rev-vdW-DF2 with spin-orbit coupling gives monolayer H-WTe2 on a monolayer of polar Ga2S3 isostructural with α-In2Se3 (1×1 on 1×1 cells, the polar layer strained to fit, as the polar layer's dipole switches from away from H-WTe2 to toward it) (remark: not checked against measurements; rough, as the gap is nearly or fully closed) a change in the conduction band offset (H-WTe2's edge minus the polar layer's) of -0.994 eV and a change in the mean electrostatic potential at H-WTe2's atoms relative to the polar layer's of 1.066 V.